First-principles data

According to GGA-PBEsol, tetragonal WZnAl<sub>2</sub> [I-4m2] (remark: without LO-TO splitting) has a highest zone-center phonon frequency of 361 cm-1.
According to r²SCAN, cubic CuAlSn [F-43m] (remark: without LO-TO splitting) has a highest zone-center phonon frequency of 210 cm-1.
According to PET-MAD-S 1.6 (machine-learned potential), CsRbHgF6 [P3m1] (remark: without LO-TO splitting) has a highest zone-center phonon frequency of 454 cm-1.
According to Stillinger-Weber (force field), tetragonal ordered HgS<sub>0.6</sub>Te<sub>0.4</sub> [I-4m2] (remark: without LO-TO splitting) has a highest zone-center phonon frequency of 340 cm-1.
According to r²SCAN, tetragonal Ti<sub>4</sub>WRu<sub>3</sub> [P4/mmm] (remark: without LO-TO splitting) has a highest zone-center phonon frequency of 370 cm-1.
At the PET-OMat-S (machine-learned potential) level, CaY4Se7 [Cm] (remark: without LO-TO splitting) shows a highest zone-center phonon frequency of 225 cm-1.
According to PET-OMat-S (machine-learned potential), tetragonal InGeGaTe<sub>3</sub> [I4mm] (under biaxial strain of +2% in the (100) plane) (remark: without LO-TO splitting) has a highest zone-center phonon frequency of 149 cm-1.
At the HSE level, ZrGa2-type TiAl<sub>2</sub> (remark: without LO-TO splitting) shows a highest zone-center phonon frequency of 356 cm-1.